Simulation summary

Crystal	Case	Method	Remark	Highest harmonic wavenumber [cm-1]
[Co(C3H4N2)(H2O)5]²⁺ complex in water	octahedral, quartet, ligand bound by 1 ring N, protonated at ring N; ligand, in any protonation state: imidazole	B3LYP-D4/C-PCM with no outer waters	-	3830
[Ni(NO3)(OH)(H2O)4](aq)	octahedral, triplet, ligand bound by 1 O; ligand, in any protonation state: nitrate	B3LYP-D4/C-PCM with no outer waters	-	3825
[In(C6H12NO4)(H2O)3]²⁺ complex in water	capped octahedral, singlet, ligand bound by 2 alcohol OH, 1 amine N and 1 carboxyl O, protonated at coordinated alcohol O ×2; ligand, in any protonation state: bicinate	B3LYP-D4/C-PCM with no outer waters	-	3813
aqueous [In(NH3)6]³⁺ ion	octahedral, spin multiplicity 1	B3LYP-D4/C-PCM with no outer waters	-	3555
aqueous [Fe(C6H5O2)(H2O)4]²⁺	octahedral, sextet, ligand bound by 1 phenolic O and 1 phenolic OH, protonated at coordinated phenolic O; ligand, in any protonation state: catecholate	B3LYP-D4/C-PCM with no outer waters	a ligand is largely a radical, so the oxidation state is only formal	3825
[Ni(C2H7O7P2)(H2O)5]⁺(aq)	octahedral, triplet, ligand bound by 1 phosphoryl O, protonated at alcohol O and phosphoryl O ×3; ligand, in any protonation state: 1-hydroxyethane-1,1-diphosphonate	B3LYP-D4/C-PCM with no outer waters	-	3825
[In(C2O4)(H2O)4]⁺(aq)	octahedral, singlet, ligand bound by 2 carboxyl O; ligand, in any protonation state: oxalate	B3LYP-D4/C-PCM with no outer waters	-	3796
[In(C7H3NO4)(H2O)4]⁺(aq)	pentagonal bipyramidal, singlet, ligand bound by 2 carboxyl O and 1 ring N; ligand, in any protonation state: dipicolinate	B3LYP-D4/C-PCM with no outer waters	-	3805